Computed values

Ga4BP5 (I-4, no. 82) | r2SCAN | density 4.055 g/cm³ | mean distance to the nearest neighbour 2.174 Å | lattice constant a 8.307 Å | lattice constant c 5.277 Å | mean distance from the P site to its first shell of neighbours 2.174 Å
LaRhP (P-6m2, no. 187) | PBEsol | elastic constant C13 81.68 GPa | elastic constant C33 153.8 GPa | elastic constant C44 35.86 GPa | Drude plasma energy (mean over directions) 4.369 eV | Drude plasma energy (in the basal plane) 5.150 eV | Drude plasma energy (along c) 2.054 eV